Simulation summary

[PET-OMat-S (machine-learned potential)] PdNiZn2 (Pmmm): lowest optical phonon at the zone centre (negative if imaginary) = 128.2 cm⁻¹
[rSCAN] hcp Mg (P63/mmc), -3.6% biaxial strain in the (11-20) plane: lowest optical phonon at the zone centre (negative if imaginary) = 130.1 cm⁻¹